## AlMe2Cl adsorbed on Ge(100)-(2×1), with one SH and one H on each dimer, and every SH on the same side of the row, coverage 0.78 per nm², intact
RPBE-D3//r²SCAN+rVV10 results
remark: not checked against measurements; counts from the monomer, though the vapour can be largely dimers
E_ads (negative for stable adsorption): -0.93 eV

## amorphous SiO2 with 4.1 OH/nm², reaction O-H* + HfCp2Cl2 → O-Hf(C5H5)2Cl* + HCl (HfCp2Cl2 = dichlorobis(cyclopentadienyl)hafnium) at a full inhibitor layer of acetic acid (bound by AcOH + OH* → C2H3O2* + H2O; 3.4 per nm²), less one molecule per cell,, slab cell with a surface area of 1.45 nm²
rev-vdW-DF2//r²SCAN+rVV10 results
remark: not checked against measurements; one patch of a glass that a learned potential made; the separated products may be too high; the slab has a lower form
overall reaction energy, separated reactants to separated products: -0.01 eV

## PtSi in Pnma, free-standing 0.62 nm diameter [001] nanowire, 12 atoms per repeat, as Pt6Si6
r2SCAN results
remark: this method missed its lab check on elements' work functions; partly reconstructed from the ideal cut; counted from a Fermi level inside its gap
workfunction ϕ: 4.80 eV

## adsorbate-free Ir(111), Si atom (in C2H6ClSi; bonded to 2 C and Cl, and to Ir of the surface) of reacted SiMe2Cl2 (split into C2H6ClSi (on Ir) and Cl (on Ir)), 0.98 nm⁻² coverage
r²SCAN on r²SCAN+rVV10 geometries results
remark: other products may be lower
ground-state QTAIM charge of Si: 2.47 e
Bader charge of Si with the core hole (hole charge included): 1.35 e
adsorbate's uptake of Bader electrons in response to core ionisation (overstates the charge transfer): 1.23

## the reaction Rh(acac)(CO)2* + O* → Rh(CO)2* + CH3C(O)2CHC(CH3)O* on Rh(211), acac: acetylacetonate
rev-vdW-DF2 results
remark: this method missed its lab check
energy barrier measured from the isolated adsorbed reactants: 1.96 eV

## clean α-Al2O3(0001), C atom (bonded to 3 H and N; one of 4 alike) of intact adsorbed Hf(NEtMe)4, 0.73 nm⁻² coverage
PBEsol ΔSCF on r²SCAN+rVV10 geometries results
remark: not checked against measurements
C 1s core-level shift relative to C bonded to 3 H and one N in gas-phase Hf(NEtMe)4: -0.38 eV

## trigonal FOY, N incorporated on the F sublattice (NF)
HSE06 results
dNN(N–O) at q = +4: 1.24 angstrom
N displacement from the ideal lattice site, charge state +4: 0.39 angstrom
dNN(N–O) at q = +3: 1.35 angstrom
N displacement from the ideal lattice site, charge state +3: 0.25 angstrom
dNN(N–O) at q = +2: 1.25 angstrom
N displacement from the ideal lattice site, charge state +2: 1.33 angstrom

## rock salt AlN with Sc on 12.5% of the cation sites, stress-free, one quasi-random Al42Sc6N48 cell
PBEsol results
remark: the same calculation in r2SCAN+rVV10 missed its lab check
energy relative to the wurtzite phase: 138.7 meV per formula unit

## gas-phase DEA channel InF3(thf) + e⁻ → InF2(thf)⁻ (weakly bound fragment complex) + F, thf: tetrahydrofuran
ωB97M-V//ωB97X-D3(BJ) results
remark: not checked against measurements
minimum energy thermochemically required for the reaction at 0 K: 2.08 eV

## the reaction N2H4* → 2 NH2* on Ru(0001) precovered with 5.9 NH per nm², 1.02 nm² cell
r²SCAN+rVV10//rev-vdW-DF2 results
remark: not checked against measurements; the layer rearranges into a lower form than its reference
reaction energy with each species adsorbed separately: -1.92 eV

## β-Si3N4(0001) with 6.0 NH2 and 6.0 NH per nm², band of the N-H stretch of weakly hydrogen-bonded NH bonded to two Si (one mode per cell) at the reacting site after the step N-H* + Si(nPr)Cl3 → N-Si(nPr)Cl2* + HCl, 1.5 nm² cell
rev-vdW-DF2 results
remark: the product may have lower forms
d_avg of the bonds involved in the stretching mode: 1.028 angstrom

## SiH2(NHtBu)2 adsorbed on Si(111), with one H on each top Si atom, non-dissociative adsorption, θ = 0.65 nm⁻²
RPBE-D3//r²SCAN+rVV10 results
remark: not checked against measurements
E_ads (negative for stable adsorption): -0.43 eV

## fragmentation of surface-bound Mo(NH3)(CO)5 into surface-bound Mo(NH3)(CO)4 and CO on the (001) face of beta-Mo2N terminated by molybdenum and nitrogen
harmonic transition-state theory on optB88-vdW//rev-vdW-DF2 results
remark: the same calculation in rev-vdW-DF2 missed its lab check on barriers; an earlier saddle may be higher; the saddle is mainly another motion than the bond's breaking
log10 of the rate constant of the forward reaction in s⁻¹ at 200 °C: 7.5
log10 of the rate constant of the forward reaction in s⁻¹ at 300 °C: 8.5
log10 of the rate constant of the forward reaction in s⁻¹ at 400 °C: 9.1
log10 of the reverse rate constant in s⁻¹ at 300 °C, per site at unit coverages: -0.5

## amorphous oxide with a metal composition of In:Ga:Zn = 2:1:3, H on metal at an O vacancy holding one H (charge +1)
HSE06 on r²SCAN geometries results
remark: such values missed their lab check, which had only other elements; a learned potential made the glass
magnitude of the ²H NQCC C_Q, 6-site average: 0.053 MHz
²H C_Q magnitude (min. of 6 sites): 0.037 MHz
upper end of the range of ²H C_Q magnitudes at 6 sites: 0.067 MHz
spread (1 s.d.) in the absolute value of the nuclear quadrupole coupling constant C_Q of ²H among 6 sites: 0.012 MHz

## GaN with 33.3% cation-site Y doping in the layered-hexagonal (h-BN-type) phase, layers held planar, in-plane cell vectors of the wurtzite phase's (0001) plane scaled by +3% biaxial strain, one special quasi-random Ga32Y16N48 cell
r2SCAN results
remark: not checked against measurements
energy relative to the wz film: 225.6 meV per formula unit

## AlN, Zn interstitial (Zn_i), charge-neutral
PBEsol results
on-site IFC of Zn (softest axis): 9.2 eV/Å²
middle eigenvalue of the on-site force-constant matrix of Zn: 11.2 eV/Å²
on-site force constant of Zn along the stiffest direction: 25.1 eV/Å²

## rock salt Al0.67Sc0.33N with La on 4.17% of the cation sites, stress-free, one quasi-random Al30Sc16La2N48 cell
LDA results
remark: not checked against measurements
cell length a: 4.247 angstrom

## reaction CF3CH2I(g) + e⁻ → CF3(g) + CH2I⁻(g), parent molecule: 1,1,1-trifluoro-2-iodoethane
CCSD(T)//ωB97X-D3(BJ) results
remark: not checked against measurements
minimum energy thermochemically required for the reaction at 0 K: 3.00 eV

## perovskite-structured SrSnO3, (111) thin film at a biaxial misfit strain of 0%, Pnma symmetry
r²SCAN+rVV10 results
remark: not checked against measurements
O character of the VBM: 0.95
O weight at the conduction band minimum (CBM): 0.49
Sn weight at the conduction band minimum (CBM): 0.46

## ring fragment cyclo[CH2CHCHCHCHCH] adsorbed on the Al-terminated Al3Ti(110) facet
rev-vdW-DF2 results
q_ads (Bader): -0.73 e
Δφ on adsorption at 1.4 nm² per adsorbate: -0.27 eV
highest harmonic vibrational frequency of the adsorbate: 3103 cm⁻¹

## otherwise H-covered Si(001)-2×1, with one Ga atom in the nearest like top site that isn't bonded to the site, reaction SiH2Cl2(g) → SiH2Cl* + Cl* (dissociative adsorption) at the two atoms of one dimer (bare Si and bare Si), no H on Ga, 2.36 nm² cell
r²SCAN+rVV10 results
remark: not checked against measurements
energy of adsorption before reaction, with negative values for bound states: -0.50 eV
E(product) − E(separated reactants): -2.44 eV

## a free-standing (010) film of 4 cation layers cut from polar orthorhombic (Pca21) Hf0.5Zr0.5O2, polar axis c, Hf and Zr in alternate planes, with 2 H2O taken up on each face per 27 Å² cell
PBEsol on r²SCAN+rVV10 geometries results
remark: not checked against measurements; sensitive to the arrangement of H
abs(E_vac(top face) − E_vac(bottom face)): 0.00 eV

## hexagonal wurtzite Al0.75Sc0.25N with a cation-site Be fraction of 2.08% and an anion-site O fraction of 2.08%, zero stress, one Al35Sc12BeN47O special quasirandom structure (SQS)
LDA results
remark: not checked against measurements
cell length a: 3.203 angstrom
lattice parameter c: 4.926 angstrom

## nickel at the coincidence-lattice interface of copper (111) with the nitrogen-terminated (0001) face of WC-type TaN, Γ = 1/0.66 atoms/nm², 4:3 interface supercell, twisted by 30°, TaN lattice strained -0.6% and -0.6%
PBEsol results
remark: not checked against measurements; an idealized interface, with no sites tried inside the TaN
lowest segregation energy, referenced to a substitutional site in bulk Cu (negative values favour segregation): -0.16 eV